Calculated properties

According to r2SCAN, Be in an interstitial position (Be$_\text{i}$) in RuSi (ruthenium monosilicide) [Pm-3m, no. 221] (remark: not checked against measurements) has a solution energy (against bulk Be) of 4.02 eV. According to r²SCAN on r²SCAN+rVV10 geometries, one He atom in amorphous-phase Hf$_{2}$Si$_{2}$O$_{5}$N$_{2}$ (most favorable site in one cell, center to nearest glass atom 2.6 Å before insertion, shortest contact after insertion 2.64 Å for He–O) (remark: not checked against measurements; a learned potential made the glass) has a solution energy (from the free gas, negative if bound) of 0.07 eV. According to RPBE on r²SCAN geometries, an additional tin atom in the amorphous WSi$_{2}$ matrix (atom relaxed after insertion at the largest voids, unweighted mean over sites) (remark: not checked against measurements; a learned potential made the glass) has a solution energy (against bulk Sn) of 1.22 eV. At the r2SCAN level, a Fe atom occupying a N lattice site (Fe$_\text{N}$) in ZrN (zirconium mononitride) [Fm-3m, no. 225] (element-rich limits at μ$_{i}$ = μ$_{i}$(pure element) or where a vacancy formation energy reaches zero, other compounds neglected) (remark: not checked against measurements) shows a solution energy (Zr-rich, Fe from bulk Fe) of 3.03 eV and a solution energy (N-rich, Fe from bulk Fe) of 5.24 eV. According to r²SCAN+rVV10, one triplet O2 molecule in amorphous-phase TiSi$_{2}$O$_{6}$ (most favorable site in one cell, center to nearest glass atom 2.61 Å before insertion, shortest contact after insertion 2.57 Å for O–Ti) (remark: not checked against measurements; a learned potential made the glass; the search can miss sites where the gas takes an electron or reacts) has a solution energy (from the free gas, negative if bound) of -0.26 eV and a zero-point correction to the solution energy of 0.04 eV. At the r2SCAN level, Fe in an interstitial position (Fe$_\text{i}$) in VN (vanadium mononitride) [P-6m2, no. 187] (remark: not checked against measurements) shows a solution energy (against bulk Fe) of 8.03 eV. At the RPBE on r²SCAN geometries level, a Cd atom occupying a Nb lattice site (Cd$_\text{Nb}$) in Nb$_{2}$N (diniobium nitride) [P-31m, no. 162] (element-rich limits at μ$_{i}$ = μ$_{i}$(pure element) or where a vacancy formation energy reaches zero, other compounds neglected) (remark: not checked against measurements) shows a solution energy (Nb-rich, Cd from bulk Cd) of 3.10 eV and a solution energy (N-rich, Cd from bulk Cd) of 1.88 eV. According to PBEsol on rescaled r²SCAN geometries, I in an interstitial position (I$_\text{i}$) in TiSi (titanium monosilicide) [Pnma, no. 62] (ground-state site, I source: HI, by-product: H$_{2}$) (remark: not checked against measurements; the lowest interstitial has a host atom off its site, which may take a high barrier to reach; in the undisturbed crystal it would dissolve less, bind to vacancies much more strongly and perhaps move faster; the small cell strains the interstitial, raising its energy) has a solution energy (without zero-point energy) of 7.46 eV and a solution energy (with zero-point energy from r2SCAN) of 7.48 eV. At the r²SCAN+rVV10 level, one N2 molecule in amorphous-phase La$_{2}$Si$_{2}$O$_{7}$ (most favorable site in one cell, center to nearest glass atom 2.37 Å before insertion, shortest contact after insertion 2.40 Å for N–O) (remark: not checked against measurements; a learned potential made the glass) shows a solution energy (from the free gas, negative if bound) of 0.50 eV and a zero-point correction to the solution energy of 0.07 eV. At the optB86b-vdW on r²SCAN geometries level, a Ti atom occupying a Ni lattice site (Ti$_\text{Ni}$) in Ni$_{2}$Al$_{3}$ [P-3m1, no. 164] (remark: not checked against measurements) shows a solution energy (against bulk Ti and bulk Ni) of 2.89 eV. At the r2SCAN level, an additional Zn atom in BPSG containing three B and two P atoms for every 14 Si atoms (defect charge 0, energetically preferred site of each cell, arithmetic mean over cells) (remark: not checked against measurements; the glass is a bond-switching model) shows a solution energy (against bulk Zn) of 1.09 eV and a solution energy (against a free Zn atom) of -0.38 eV. According to r2SCAN, Br in an interstitial position (Br$_\text{i}$) in IrSi (iridium monosilicide) [Pnma, no. 62] (ground-state site, kick-out geometry with Br on the Si site, Br neighbors: 6 Ir and 3 Si, matrix Si shifted off-lattice, Br source gas: Br$_{2}$) (remark: not checked against measurements; the lowest interstitial has a host atom off its site, which may take a high barrier to reach; the small cell strains the interstitial, raising its energy) has a solution energy (without zero-point energy) of 5.82 eV and a solution energy (with zero-point energy) of 5.84 eV.